Calculated properties

compound; theory; length of lattice vector a [Å]; unit-cell parameter c [Å]; crystal density [g/cm³]; average nearest-neighbor distance ⟨dNN⟩ [Å]; lab value
tetragonal perovskite SrHfO3; GGA-PBE; 5.790; 8.349; 7.455; 2.199; SrHfO3 (perovskite): density 7.74 g/cm³ (from unit-cell volume)